First-principles data

Task: estimate the DFT (r2SCAN) result for Ca2TiPt3Si4 (P-4m2).
Answer: imaginary part of the interband dielectric function at 0.5 eV 60, imaginary part of the interband dielectric function at 0.75 eV 36, imaginary part of the interband dielectric function at 1 eV 26, imaginary part of the interband dielectric function at 1.25 eV 21, imaginary part of the interband dielectric function at 1.5 eV 20 and imaginary part of the interband dielectric function at 2 eV 25